Computed values

Q: What does r²SCAN give for RhPdAs [P-62m]?
A: The enthalpy of formation is -0.49 eV/atom.

Task: estimate the GGA-PBEsol result for SrZnSn2 [Cmcm].
Answer: enthalpy of formation -0.44 eV/atom

Q: What does GGA-PBEsol give for PtCuO2 [R-3m]?
A: The enthalpy of formation is -0.53 eV/atom.

Task: estimate the r²SCAN result for V2NbGa2 [P4/mbm].
Answer: enthalpy of formation -0.24 eV/atom

Q: What does r²SCAN+SOC give for TaNbPd4 [Cmmm] (remark: doubtful: it includes the strain energy of another functional's geometry)?
A: The enthalpy of formation is -0.42 eV/atom.

Task: estimate the GGA-PBEsol result for CsRbPdSe2 [C2/m] (C2/m configuration, 43% heteroatomic pairs).
Answer: enthalpy of formation -0.90 eV/atom

Q: What does r²SCAN give for SnGe7 [P-4m2]?
A: The enthalpy of formation is 0.03 eV/atom.

Task: estimate the HSE result for InGaCdO4 [R3m] (remark: doubtful: it includes the strain energy of another functional's geometry).
Answer: enthalpy of formation -1.55 eV/atom

Task: estimate the GGA-PBEsol result for MnFe2PtPd2 [P4mm].
Answer: enthalpy of formation -0.09 eV/atom

Task: estimate the r²SCAN result for Al2B4SbPAs4 [Cm].
Answer: enthalpy of formation -0.05 eV/atom

Task: estimate the WC result for SrY2S3 [P-3m1] (P-3m1 configuration, 17% heteroatomic pairs) (remark: doubtful: it includes the strain energy of another functional's geometry).
Answer: enthalpy of formation -2.28 eV/atom

Task: estimate the r²SCAN result for LuNiGa5 [P4/mmm].
Answer: enthalpy of formation -0.46 eV/atom

Q: What does GAM give for HfGe2SiO8 [Pmmn] (remark: doubtful: it includes the strain energy of another functional's geometry)?
A: The enthalpy of formation is -1.95 eV/atom.

Task: estimate the PBEsol+SOC result for zinc polonide [Fm-3m].
Answer: enthalpy of formation 0.03 eV/atom

Q: What does r²SCAN give for Fe3Co [Immm]?
A: The enthalpy of formation is -0.13 eV/atom.

Q: What does GGA-PBEsol give for CaTiPt6 [P4/mmm]?
A: The enthalpy of formation is -0.76 eV/atom.

Task: estimate the GGA-PBEsol result for Sr5PbS6 [P-31m].
Answer: enthalpy of formation -1.82 eV/atom

Q: What does GGA-PBEsol give for Ga8P2As4BiSb [I-42m]?
A: The enthalpy of formation is -0.22 eV/atom.

Q: What does r²SCAN+rVV10 give for KAs4N3O6 [P6/mmm]?
A: The enthalpy of formation is -1.06 eV/atom.

Q: What does GGA-PBEsol give for ZrMoGe4 [F222]?
A: The enthalpy of formation is -0.37 eV/atom.

Q: What does GGA-PBEsol give for Mn3CoMoGe3 [P6_322]?
A: The enthalpy of formation is -0.05 eV/atom.

Q: What does GGA-PBEsol give for Cd5Pb2S6Se [R3m]?
A: The enthalpy of formation is -0.50 eV/atom.

Q: What does DFT-LDA give for TiHf2NbO8 [C222] (remark: doubtful: it includes the strain energy of another functional's geometry)?
A: The enthalpy of formation is -3.55 eV/atom.

Task: estimate the HSE result for Ti2SiMoC4 [C2/m].
Answer: enthalpy of formation -0.28 eV/atom